amorphous indium gallium zinc oxide (In:Ga:Zn = 1:2:1 in atomic ratio) with interstitial hydrogen (number of atoms: 171, sample index: 3, Fermi level: CBM, reference: ½H2) was studied in r2SCAN (remark: a learned potential made the glass; the activation energy is too high, to judge by measurements), where its lowest formation energy plus long-range migration barrier (charge +1) equals 0.42 eV. Within r2SCAN+rVV10, the band of the bend of OH bonded to Si (mixed with the antisymmetric Si-O stretch of OH bonded to Si; motion of the slab's own bonds; the 2nd highest in wavenumber of 4 such; one mode per cell) at the reacting site before the step O-H* + HfCl4 → O-HfCl3* + HCl on amorphous SiO2 with 4.1 OH/nm² (A_cell = 1.5 nm²) (remark: one small patch, and a learned potential made the glass) is found to have a share of the named motion in the band of 43 %. Within ωB97M-V//ωB97X-D3(BJ), the NH⁻ + Si dissociation channel of isolated HNSi⁻ (parent molecule: iminosilylene) (remark: not checked against measurements; more diffuse functions might bind the anion more; the ion is at best metastable) is found to have a dissociation energy at 0 K of 5.97 eV. CaCdGe (P-62m, hexagonal) (at the r2SCAN equilibrium geometry) was studied in PBEsol + Boltzmann transport with a constant mean free path (remark: the same calculation in r2SCAN missed its lab check), where its apparent carrier density from the size of the mean Hall coefficient at 295 K equals 0.130 ×10²² cm⁻³ and its Hall mobility at 295 K per nm of mean free path equals 4.54 cm²/(V s). Within RPBE at r2SCAN's lattice, the Si_Al-Sr_La complex in rhombohedral LaAlO3 (charge 0, C1 symmetry, atom: the defect's Si, with 6 O as neighbours) is found to have a single-atom (Einstein) wavenumber (stiffest axis, with all other atoms held) of 481 cm-1. Cr_Hf in m-HfO2 (charge +2, spin 1, about C1 symmetry, nucleus: Cr with 6 O at 1.65 to 2.18 Å, part of the defect and with the most spin) was studied in DD-PBE0 on HSE06 geometries (remark: not checked against measurements; a lower, rearranged state exists; the sign means little, as η is near 1), where its quadrupole coupling eQVzz/h of ⁵³Cr equals 13.3 MHz. gaseous HfCl3(NEtMe) (name: trichloro(ethylmethylamido)hafnium) was studied in ωB97M-V without VV10//ωB97X-D3(BJ) (remark: not checked against measurements), where its mean static electronic polarizability equals 18.9 Å³. The reaction O-[C3H9Si]* + MoO2Cl2 → O-MoOCl2(O[C3H9Si])* at a full inhibitor layer of (dimethylamino)trimethylsilane (bound by SiMe3(NMe2) + H* → SiC3H9* + C2H7N; 2.7 per nm²) on amorphous Al2O3 with 7.2 OH/nm² (slab cell with a surface area of 1.11 nm²) was studied in r2SCAN+rVV10 (remark: one patch of a glass that a learned potential made; the slab has a lower form), where its reacting Si-O distance at the transition state (shorter of two) equals 1.89 Å, its reacting Si-O distance at the transition state (longer of two) equals 2.04 Å and its reacting Mo-O distance at the transition state equals 2.03 Å. Sb substituting for Al at the (110) antiphase boundary in AlAs (F-43m, cubic) (after shear displacement parallel to the boundary plane, starting from the ideal structure, defect charge q = 0) was studied in PBEsol on r2SCAN geometries (remark: not checked against measurements; the reference site may not be converged), where its segregation energy (on the site nearest the fault plane, negative if bound) equals -0.904 eV. tetragonal (P42/nmc) HfO2 with La on 6.25% of the cation sites and Nb on 6.25% of the cation sites (stress-free, one quasi-random Hf28La2Nb2O64 cell) was studied in r2SCAN+rVV10 (remark: this method missed its lab check; the tetragonal cell is distorted, and is tetragonal only on average), where its mean static permittivity (at fixed strain) equals 36.9, its lowest principal static permittivity (at fixed strain) equals 21.5, its middle principal static permittivity (at fixed strain) equals 42.7 and its highest principal static permittivity (at fixed strain) equals 46.6. Within rev-vdW-DF2//r2SCAN+rVV10, the reaction H(surface) + HBr(g) → Br(surface) + H2(g) on H-terminated Si(111) (one H per top Si atom) with 5.2 H per nm² replaced by Br (A = 1.15 nm² per surface cell) (remark: r2SCAN+rVV10 missed its lab check on metals) is found to have a mean reaction energy (from zero up to this coverage) of -0.89 eV and a mean reaction energy (from 2.6 per nm² up to this coverage) of -0.82 eV. Within r2SCAN, an In atom (bonded to 5 O; 3.18 Å from the defect) at an O vacancy holding one H (charge -1; as H on metal; the missing O was bonded to 2 In and 1 Ga; nearest metals Ga at 1.7 Å, In at 1.8 Å, In at 2.2 Å, Ga at 3.3 Å and Zn at 3.5 Å) in amorphous InGaZnO4 quenched at 3 K/ps (remark: not checked against measurements; a learned potential made the glass; it may ionize in a larger cell; metals trap two of the electrons, and in HSE06 such forms are almost never as stable as charge +1; without the cell's charged background, about 0.2 eV higher per unit of positive charge; with the core hole its sign may differ) is found to have an initial-state In 1s binding-energy shift (relative to its element's mean in the defect-free film) of -0.32 eV and an initial-state In 1s binding-energy shift (relative to the same atom without the defect) of -0.07 eV. Within PBE0-D3(BJ)//ωB97X-D3(BJ), the gas-phase dissociation MoCpH → MoCp + H (remark: not checked against measurements; a ground state's spin is unsure) is found to have a bond dissociation energy at 0 K of 2.99 eV. Within ωB97M-V/SMD//B3LYP-D4, the aqueous cleavage of the Si-Si bond of Si(SiH3)F2-SiH3 (a cluster model of silicon) by HF2⁻ with NH4⁺ (3 further explicit waters, etchant at 1 mol/L, its parts already together, an alternative to the lowest path found, associative path) (remark: this method missed its lab check; rough, as a constrained structure stands in for a saddle) is found to have a Gibbs energy barrier at 25 °C (largest rise from the reactants or any minimum reached first) of 65.8 kJ/mol. the gas-phase dissociation acnac → CH3NCCHC(O)CH3 + CH3 (parent molecule: the neutral radical of the 4-methylamino-3-penten-2-onato ligand) was studied in PBE0-D3(BJ)//ωB97X-D3(BJ) (remark: not checked against measurements), where its bond dissociation energy at 0 K equals 1.69 eV. Zr2PbC MAX phase (at the r2SCAN equilibrium geometry) was studied in LAK, where its mean Fermi velocity equals 7.09 ×10⁵ m/s. A suspended (001)-oriented film, 0.84 nm in thickness, of NiSi (Pnma, orthorhombic) (12 atomic planes, both sides ending in Si 0.59 Å above the adjacent Ni plane as cut, ordered H overlayer adsorbed on the upper side at 5.9 atoms nm⁻², current in the [100] direction at 300 K) was studied in PBEsol on rescaled r2SCAN geometries (remark: not checked against measurements), where its ballistic conductance per width equals 3.89 G₀/nm, its ballistic conductance per cross-sectional area equals 0.361 ×10¹⁵ S/m², its ratio to the bulk's ballistic conductance per area equals 0.552 and its ratio to the bulk's conductivity (at the same constant relaxation time) equals 0.229. Within optB88-vdW on rev-vdW-DF2 geometries, an ordered monolayer of the thiol C18H38S (R-SH → RS* + H*, R = octadecyl, H* on a surface anion) on bare rutile SnO2(110) (remark: not checked against measurements; sensitive to the slab's thickness; a small difference, which magnifies errors) is found to have a reaction energy per added molecule (on going from 2.33 to 3.11 per nm², negative if favourable) of -3.6 eV. Within PBEsol, Sb_Mo in bcc Mo (remark: this method missed its lab check) is found to have an isotropic principal value of the elastic dipole (positive if it expands the crystal) of 6.3 eV. Within LAK on r2SCAN geometries, a Zn atom (bonded to 5 O; 3.77 Å from the defect) at an O vacancy (charge 0; the missing O was bonded to 2 In and 1 Ga; nearest metals Ga at 1.5 Å, In at 1.8 Å, Zn at 3.2 Å, In at 3.3 Å and Zn at 3.4 Å) in a-InGaZnO (In:Ga:Zn = 5:1:6) (remark: such values missed their lab check; a learned potential made the glass; includes a lasting rearrangement of the glass) is found to have a quadrupole coupling C_Q of ⁶⁷Zn of 11.6 MHz. Mn_Co in hcp Co was studied in RPBE, where its local moment on the solute equals -2.9 μB and its change in the total moment from the defect equals -6.3 μB. As replacing Si at the (112)[1-10] STGB in C11b MoSi2 (on the Si site under the strongest compression, 1 solute/0.82 nm²) was studied in r2SCAN (remark: not checked against measurements), where its segregation energy from a substitutional site in bulk MoSi2 (negative if bound) equals 0.08 eV. Hf_Sc in L12 Al3Sc was studied in RPBE (remark: not checked against measurements), where its relaxation volume equals -1.6 Å³, its slope of the formation energy with tensile biaxial strain in the (001) plane equals 13 meV/% and its slope of the formation energy with tensile strain under uniaxial stress along [100] equals 5 meV/%. Within HSE06, absorbed moisture (a single H2O, molecular or as two -OH groups) in amorphous indium-gallium-zinc oxide with a metal atom ratio of 3:1:2 (at a site beside a void where it rests at charge 0 as two hydroxyls, with O bonded to Ga at 2.10 Å, In at 2.31 Å, In at 2.42 Å, and O bonded to Ga at 1.93 Å, In at 2.12 Å, Zn at 2.40 Å, Fermi level at the conduction band minimum, against water vapour) (remark: a learned potential made the glass; not checked against measurements, and a related check on crystals missed; without dispersion; one site in one model; includes a lasting rearrangement of the glass) is found to have a formation energy (charge 0) of -0.86 eV. Within optB88-vdW//rev-vdW-DF2, CH3NC(CH3)NCH* on Cu(111) (remark: the same calculation in rev-vdW-DF2 missed its lab check) is found to have a formation energy (against CH4(g), NH3(g) and H2(g)) of 5.24 eV. The reaction Si-N + NH3 → Si-NH2 + H-N of one molecule with one Si-N bond in non-crystalline Si2N2O (unreacted molecule adjacent to a 1.79 Å bond picked for a low-energy TS, target Si 4-fold coordinated by N, leaving N 3-fold by Si at 93° and 156° to the bond) was studied in r2SCAN+rVV10 (remark: a learned potential made the glass), where its distance from the attacked Si to the leaving N equals 1.91 Å, its distance from the attacked Si to the molecule's N equals 1.91 Å, its distance from the molecule's N to the transferred H equals 1.02 Å and its distance from the leaving N to the transferred H equals 2.37 Å. the gas-phase dissociative electron attachment e⁻ + SiMeCl3 → SiCl3⁻ + CH3 was studied in ωB97M-V//ωB97X-D3(BJ) (remark: not checked against measurements), where its thermochemical threshold energy at 0 K equals 1.05 eV. Ga2O3 (C2/m, monoclinic) (β-Ga2O3 type, a > c > b, monoclinic angle 104°, [100] tension, other stress components relaxed) was studied in r2SCAN, where its volume change (at 11.2% tensile strain) equals 5.4 % and its volume change (at 12.5% tensile strain) equals 6.5 %. Within ωB97M-V//ωB97X-D3(BJ), the gas-phase dissociation SiMe3(NHSiMe3) → SiMe2(NHSiMe3) + CH3 (remark: not checked against measurements) is found to have a bond dissociation energy at 0 K of 4.02 eV. Within HSE06 on r2SCAN+rVV10 geometries, sphalerite-type AlN with La occupying 16.7% of the cation sublattice (stress-free, Al40La8N48 SQS supercell, one configuration) (remark: not checked against measurements) is found to have an energy relative to the wurtzite phase of 62.4 meV per formula unit. Ti5Si3 (P63/mcm) (r2SCAN structure) was studied in PBEsol + Boltzmann transport with a constant mean free path (remark: the same calculation in r2SCAN missed its lab check), where its ordinary weak-field Hall coefficient at 295 K (negative if electron-like) (field along a) equals 0.096 ×10⁻¹⁰ m³/C, its ordinary weak-field Hall coefficient at 295 K (negative if electron-like) (field along c) equals 1.35 ×10⁻¹⁰ m³/C and its ordinary weak-field Hall coefficient at 295 K (negative if electron-like) (averaged over directions) equals 0.515 ×10⁻¹⁰ m³/C. the gas-phase dissociative electron attachment e⁻ + Ir(MeCp)(chd) → Ir(MeCp)⁻ + chd (chd: 1,3-cyclohexadiene) was studied in r2SCAN-D4//ωB97X-D3(BJ) (remark: not checked against measurements), where its thermochemical threshold energy at 0 K equals 3.67 eV.